Simulation summary

When Cl2 H1 Na1 (C2/m) is calculated with r²SCAN+rVV10, the calculated least direct gap is 6.25 eV.
We ran r²SCAN+rVV10 on hexagonal LiSrPO4 and found that its calculated least direct gap is 5.12 eV.